We ran PBEsol on monolayer SnGeSeTe in the SnS structure (Ge, Te above, Sn, Se below) (optimized from a polar starting geometry) (remark: not checked against measurements) and found that its mean effective charge of a metal cation over its polar off-centre shift is 6.7 e.